First-principles data

With r²SCAN, we obtain for Sr2YO3 (space group Immm) an E_f of -2.96 eV atom⁻¹.